tungsten molybdenum boride W2MoB6 in Cmcm, no. 63, (010) facet
functional: r2SCAN
work function Φ: 4.37 eV

RbGdTi2O6 in Cmc21
functional: r2SCAN
shear modulus μ: 56 GPa
Young's modulus: 139 GPa

Si2OS3 in P-4n2, no. 118
functional: r2SCAN+rVV10
formation energy: -1.29 eV per atom

zinc nickel oxide Zn5Ni2O9 in I41/acd, no. 142, temperature: 300
functional: Boltzmann equation in PET-MAD, on a structure that the potential relaxed and DFT didn't
off-diagonal fraction κOD/κL at 300 K (phonon Boltzmann transport, MLFF): 18.99 %
four-phonon scattering fraction for heat-carrying phonons at 300 K (BTE, MLIP): 4.4 %
phonon MFP at 50% of cumulative κL at 300 K from the Boltzmann transport equation with an MLIP: 50.1 nm
300 K lattice thermal conductivity (LTC) along a from the Peierls–Boltzmann equation using a machine-learned potential: 3.97 W m⁻¹ K⁻¹
κph,b (300 K, MLIP + BTE): 3.97 W m⁻¹ K⁻¹
MLIP-based BTE lattice thermal conductivity along c at 300 K: 4.46 W m⁻¹ K⁻¹

Ti3O3F6·H2O in Cmm2, no. 35
functional: r2SCANh
average volume per atom: 12.3 Å³ per atom

(010)-oriented CaBiAlTiO6 surface in Pc, no. 7
functional: r2SCAN
VBM depth below vacuum: 5.85 eV

molybdenum aluminum boride Mo2Al3B2 in Cmmm, no. 65
functional: PBEsol
theoretical energy gap: 0.00 eV

SiS2 (silicon(IV) sulfide) in I-42d, no. 122
functional: HSE06
theoretical energy gap: 3.55 eV

aluminum hafnium nitride AlHf6N4 in P63/mmc, no. 194, (10-10) facet
functional: r2SCAN
E_surf: 2.43 J/m^2

LiLuPt3Be13 in P3m1
functional: r2SCAN
magnetic moment per atom: 0.00 μB per atom

VFeAl4 intermetallic in P4/mmm, no. 123
functional: r2SCAN
magnetic moment per atom: 0.00 μB per atom

Te2Se in P21212
functional: HSE06
theoretical Eg (direct): 2.01 eV

lithium strontium phosphide LiSrP in P63/mmc, no. 194
functional: r2SCAN+rVV10
dn_avg/dP: 3.64 10⁻³ per GPa
maximum stress-optic coefficient: 7.82 per TPa
maximum acousto-optical figure of merit n⁶p²/(ρv³) for longitudinal sound waves: 2.22 10⁻¹⁵ s³/kg
maximum Brillouin figure of merit n⁷p²/(ρv): 141 10⁻⁹ m² s/kg

molybdenum technetium boride MoTcB4 in Pmmn, no. 59
functional: r2SCAN
bulk modulus K: 307 GPa

indium aluminum arsenide InAl3As4 in R3m, no. 160, (11-23) facet
functional: r2SCAN+rVV10
E_surf: 0.96 J/m^2

Ni2Ge (dinickel germanide) in P-62m, no. 189, spin-orbit: if heavy
functional: r2SCAN
ρ(300 K) for 8 nm × 8 nm wire (r2SCAN, SOC-corrected where applicable): 25.3 μΩ-cm

AgRh2Ir3Sb4Se8 in P-3, no. 147
functional: r2SCAN+rVV10
crystal density: 9.26 g/cm^3
energy relative to competing phases: 48 meV per atom
E_coh: 4.36 eV per atom
density of states at the Fermi level: 0.13 per eV per atom

Ba2AuP in Fm-3m, temperature: 600, bands: hse06, carriers: holes, doping: 19
functional: r2SCAN's bands fitted to HSE06's (with spin-orbit coupling)
electronic band gap used (HSE06 hybrid functional, spin-orbit effects included): 0.97 eV

CsCuPTeSe2 in P21/c
functional: r2SCAN
theoretical energy gap: 1.70 eV

LuHg2 intermetallic in P6/mmm, no. 191
functional: r2SCAN
bulk modulus K: 78 GPa

Nb2N (niobium subnitride) in I41/amd, no. 141
functional: PBEsol
average volume per atom: 13.1 Å³ per atom

IBr in Pnma
functional: r2SCAN+D4
magnetic moment per atom: 0.00 μB per atom

lithium copper sulfide LiCuS in F-43m, no. 216
functional: r2SCAN
crystal density: 4.03 g/cm^3
energy relative to competing phases: 29 meV per atom
E_coh: 3.65 eV per atom

Sc3ZrC3O in Pm-3m, no. 221, spin-orbit: if heavy
functional: r2SCAN
electron-phonon-coupling-weighted log-average phonon energy: 45.3 meV
London magnetic penetration depth of the defect-free crystal (r2SCAN plus any SOC correction): 53 nm
ξ_clean (r²SCAN, incl. spin-orbit coupling correction, if any): 273 nm
relative width of the superconducting gap distribution on the Fermi surface in r2SCAN, with any spin-orbit coupling correction: 70 %
λ⟨ω²⟩ (r2SCAN, with any SOC correction): 1140 meV²